Computed values

amorphous ternary oxide containing indium and zinc in a mole ratio of 2 to 1, O atom (bonded to 3 In and 1 Zn; 3.03 Å from the defect) at interstitial H (charge -1; as a hydroxyl; nearest metals In at 2.4 Å, In at 2.7 Å, In at 2.7 Å, In at 3.3 Å and In at 3.4 Å)
functional: DFT-r2SCAN
remark: such values missed their lab check; a learned potential made the glass; it may ionize in a larger cell; metals trap two of the electrons, and in HSE06 such forms are almost never as stable as charge +1
¹⁷O QCC (C_Q): 2.85 MHz
asymmetry parameter of the nuclear quadrupole interaction: 0.67